Simulation summary

With B3LYP-D4/C-PCM with no outer waters, we obtain for aqueous [Zn(C10H8N2)(H2O)4]²⁺ (octahedral, singlet, ligand bound by 2 ring N; ligand, in any protonation state: 2,2′-bipyridine) a shortest bond length from Zn to the ligand's ring N of 2.105 Å, a longest bond length from Zn to the ligand's ring N of 2.114 Å, a shortest bond length from Zn to water of 2.144 Å and a longest bond length from Zn to water of 2.185 Å.